With HSE06, we obtain for a complex of the H interstitial and Zn on the Ga site (H_{i}–Zn_{Ga}) in InGaZnO4 (space group P2/m) (Ga and Zn ordered in rows, charge +1, spin 1/2, about C1 symmetry, nucleus: Zn with 4 O at 1.93 to 1.99 Å, 2.48 Å from the atom with the most spin) (remark: the isotropic part lacks core polarization) an isotropic hyperfine coupling constant of ⁶⁷Zn of -22.4 MHz and a ⁶⁷Zn dipolar hyperfine coupling T (A∥ = a_iso + 2T) of 2.73 MHz. Calculations on a short-circuited Ru(0001)/Hf0.5Zr0.5O2(111)/Ru(0001) capacitor with a polar Pca2_1 film (6 cation planes thick, ordered alloy, hcp Ru strained to fit the film, abrupt single-domain model, polarization counted from cubic fluorite, with Al in place of all the outermost cations and 1/2 O removed for each outermost cation at its top interface) with RPBE on r2SCAN+rVV10 geometries (remark: not checked against measurements; such voltages were far off in lab checks, mostly with the wrong sign) yield a V_built-in (top-electrode minus bottom-electrode electron barrier, zero electric displacement) of 0.01 V. Calculations on the reaction Cl* + H* → HCl(g) (recombinative desorption) with one atom from each of two neighbouring top atoms that aren't dimerised (GeH-Cl and GeH-H) on otherwise H-covered Ge(001)-(2×1) with an in-plane strain of −3.0% (periodic surface cell, 2.41 nm²) with rev-vdW-DF2//r2SCAN+rVV10 (remark: r2SCAN+rVV10 missed its lab check on barriers; a lower path may exist) yield an activation barrier of 1.64 eV and an activation energy of the reverse reaction starting from the adsorbed products of 1.33 eV. Calculations on interstitial N2 in a-InGaZnO with In:Ga:Zn = 2:1:1 (at a site beside a void where it rests at charge 0 as an N2 molecule, with N bonded to In at 2.53 Å, and N bonded to Zn at 2.36 Å, In at 2.61 Å, Fermi level at the conduction band minimum, against N2 gas) with HSE06 (relaxed in HSE06) (remark: a learned potential made the glass; not checked against measurements; without dispersion; one site in one model) yield an E_form, charge state 0 of 1.62 eV. Calculations on H trapped at a vacancy of Nb in NbC (space group Fm-3m) (H next to 1 C) with r2SCAN yield a lowest of the three local vibrational mode energies of H (host atoms fixed) of 66 meV, a second-lowest of the three local vibrational mode energies of H (host atoms fixed) of 66 meV and a highest vibrational mode energy ħω of H (host atoms fixed) of 357 meV. With r2SCAN+rVV10, we obtain for a shorted capacitor of wurtzite GaN (0001) between Ru(0001) electrodes (8 cation planes thick, hcp Ru strained to fit the film, abrupt single-domain model, at the interface that the polarization points away from) (remark: not checked against measurements) a d(outermost film cations–first electrode plane) of 2.69 Å, an electrode rumpling (first atomic layer) of 0.09 Å, a Q_Bader/A of the electrode's nearer half of 3.15 e/nm², an average Bader charge of the film's outermost N atoms of -1.47 e and a Δz_max of the film's N beyond its outermost cations of 0.66 Å. Calculations on an O atom (bonded to 1 In and 3 Zn; 3.35 Å from the defect) at interstitial H (charge +1; as a hydroxyl; nearest metals Zn at 2.4 Å, Zn at 2.4 Å, In at 2.5 Å, Zn at 2.8 Å and In at 2.9 Å) in amorphous mixed oxide of indium, gallium and zinc in the atomic proportions 5:1:6 with LAK on r2SCAN geometries (remark: such values missed their lab check; a learned potential made the glass) yield a C_Q (e²qQ/h) of ¹⁷O of 3.25 MHz. With ωB97M-V//ωB97X-D3(BJ), we obtain for gaseous Ru(allyl)(cod)⁺ (singlet, cation of: (allyl)(1,5-cyclooctadiene)ruthenium) a singlet–triplet electronic energy gap (E_T − E_S) of 0.22 eV. With HSE06, we obtain for the Ga self-interstitial (Ga_{i}) in wurtzite GaN (charge +2, spin 1/2, about C3v symmetry, nucleus: Ga with 3 N at 1.94 to 1.95 Å and 6 Ga at 2.43 to 2.51 Å, part of the defect and with the most spin) (remark: the isotropic part lacks core polarization) a gallium-69 contact hyperfine constant of 3970 MHz and an anisotropic part (A∥ − a_iso)/2 of the ⁶⁹Ga hyperfine interaction of 78.2 MHz. Calculations on the appearance of I⁺ from gaseous WOI under electron impact (co-products: WO + 2 e⁻) with B2GP-PLYP-D3(BJ)//ωB97X-D3(BJ) (remark: not checked against measurements; includes a large, rough spin-orbit shift; a ground state's spin is unsure) yield a thermodynamic energy threshold E_thr at 0 K of 13.45 eV. With HSE06, we obtain for the Co interstitial (Co_{i}) in baddeleyite-type HfO2 (M_tot = 2 μ_B at q = +1, M_tot = 1 μ_B at q = 0, metastable state at q = 0) (remark: such energies were too low in their lab check) a vertical photoionization energy for electron emission from charge state 0 of 1.99 eV. With r2SCAN, we obtain for the H interstitial (H_{i}) in α-Al2O3 (most stable geometry for each charge state) (remark: not checked against measurements) an ε(+1/-1) − E_v of 4.64 eV, a pressure coefficient of the (+1/-1) transition level relative to the valence band maximum of 6 meV/GPa and a pressure dependence of the (+1/-1) level depth below E_C, d(E_C − E_T)/dP of 43 meV/GPa. Calculations on the reaction NiCp2(g) + 2 SiH3N(CH3)2(g) → NiSi2(s) + 2 CpH(g) + 2 HN(CH3)2(g) + H2(g) with rev-vdW-DF2 (remark: this method missed its lab check, putting depositions too far uphill) yield a ΔE_elec of reaction of -1.81 eV, a free energy of reaction, ΔG_r, at 200 °C and a partial pressure of 1 bar for each gas of -2.74 eV, a free energy of reaction, ΔG_r, at 300 °C and a partial pressure of 1 bar for each gas of -2.97 eV and a free energy of reaction, ΔG_r, at 400 °C and a partial pressure of 1 bar for each gas of -3.20 eV. With r2SCAN+rVV10, we obtain for a single Ga atom on unsupported graphene with a 5-7-7-5 Stone-Wales defect (remark: this method missed its lab check) an E_sheet + E_free atom − E_sheet+atom at the most stable site of 1.62 eV, an energy at the top of the pass-through barrier, relative to the atom far from the sheet of 3.43 eV, an energy at the most stable site relative to bulk Ga of 1.41 eV, a transition-state energy for passing through the sheet, relative to bulk Ga of 6.46 eV, a ΔE_min (ref. adatom on pristine sheet) of -0.64 eV and a transition-state energy for passing through the sheet, relative to an adatom on the pristine sheet of 4.42 eV. With PBEsol on HSE06 geometries, we obtain for a complex of the H interstitial and the H interstitial (H_{i}–H_{i}) in A-type La2O3 (charge -1, spin 1/2, about C2 symmetry, nucleus: La with 7 O at 2.35 to 2.76 Å, 4.81 Å from the atom with the most spin, mean of 2 alike) (remark: this charge is never the stable one; the isotropic part lacks core polarization) an isotropic part of the ¹³⁹La hyperfine tensor of 25.4 MHz and a b(¹³⁹La) (A∥ = a_iso + 2b) of 4.54 MHz. With LC-ωPBE-D3(BJ)/SMD//B3LYP-D4 with no outer waters, we obtain for the reaction [NbO(OH)3(H2O)2] + C2H4O2 ⇌ [NbO(C2H3O2)(OH)2(H2O)] + 2 H2O in aqueous solution (ligand, in any protonation state: acetate) (remark: not checked against measurements, and ωB97M-V/SMD's mean absolute error on binding constants is 8.1 log units) a log K at 25 °C of 3.8.